Al₁₀Ga₂SiAs₅Sb₆ in Cm, No. 8, close pair | HSE06 (remark: doubtful: it includes the strain energy of another functional's geometry) | interaction energy of the pair (negative for attraction): -0.054 eV
Al₅S₈(001) surface in F4̄3m, No. 216, 4.9 Å film | HSE06 (remark: doubtful) | work function: 6.59 eV
HgCaO₂(112̄0) surface in P6₃/mmc, No. 194, 3.6 Å film | HISS | ionization energy: 7.00 eV
ZrSc₅N₆(010) surface in C2/m, No. 12, 4.8 Å film | r²SCAN | density of states within about 0.2 eV of the Fermi level: 0.237 states/eV per atom